La2CuSi2 (space group C2/m) | DFT (r2SCAN) | a-axis lattice constant 11.23 Å | b-axis lattice constant 4.263 Å | lattice parameter c 10.84 Å | crystallographic density Dx 5.785 g/cc | avg. NN distance rNN 2.705 Å | conventional-cell β 118.4 deg